Computed values

SiO<sub>2</sub>(101) (α-cristobalite, 4.9 single silanols/nm²), band of the C-C stretch of CH bonded to two C and Ru (the lower in wavenumber of 2 such; one mode per cell) at the reacting site before the step O-Ru(C5H5)* + HCOOH → O-Ru(O2CH)* + CpH (earlier: RuCp2 binds at O-H and loses Cp as CpH), 1.6 nm² supercell | r2SCAN+rVV10 (remark: such values missed their lab check in r2SCAN+rVV10) | harmonic vibrational frequency 1119 1/cm | ω<sub>harm</sub> (D in place of H) 1061 1/cm